{"formula": "MnPb2", "sg": "I4/mcm, tetragonal", "xc": "MACE-MPA-0 (machine-learned potential)", "remark": "not the ground state", "formation enthalpy [eV/atom]": 0.21}
{"formula": "ScHfYTi5", "sg": "Amm2, orthorhombic", "xc": "r²SCAN", "formation enthalpy [eV/atom]": 0.12}
{"formula": "Zr4PtSi4", "sg": "C2/m, monoclinic", "xc": "r²SCAN", "formation enthalpy [eV/atom]": -1.06}
{"formula": "BaSr2GaO4F", "sg": "I4/mcm, tetragonal", "xc": "SevenNet-l3i5+D3(BJ) (machine-learned potential)", "formation enthalpy [eV/atom]": -2.89}